Calculated properties

a Σ27(115) grain boundary in Cu by LDA (CP2K, on a learned potential's structure, mesh ang: 28, transmission mesh ang: 130) => specific resistance 0.083 fΩ m²
a Σ13(134) grain boundary in Cu with O for its roomy atom and its tight atom taken out by LDA (CP2K, on a learned potential's structure, grid ry: 600, mesh ang: 28, transmission mesh ang: 130) => specific resistance 0.73 fΩ m²
(11-22)-plane grain boundary in elemental Ru by r²SCAN (CP2K, on a learned potential's structure, f shell: True, mesh ang: 40, transmission mesh ang: 220) => specific resistance 0.393 fΩ m²
S-doped Cu Σ5(310) GB (tight-site substitution) by r²SCAN (CP2K, on a learned potential's structure, mesh ang: 28, transmission mesh ang: 130) => specific resistance 0.795 fΩ m²